{"formula": "initially bare NiAl(110), after adsorbing 8.7 Cl per nm²", "case": "0.92 nm² cell", "xc": "r2SCAN+rVV10", "remark": "from a provisional projection", "mean Cl-Ni ICOHP (added Cl bonded to 2 Al and 1 Ni) [eV]": -1.14, "mean Cl-Ni bond order ICOBI (added Cl bonded to 2 Al and 1 Ni)": 0.18, "mean Cl-Al ICOHP (added Cl bonded to 2 Al and 1 Ni) [eV]": -2.95, "mean Cl-Al bond order ICOBI (added Cl bonded to 2 Al and 1 Ni)": 0.37}